Computed values

CuMgNiF₆ in P4₂nm; r²SCAN+U; heat of formation -2.7 eV/atom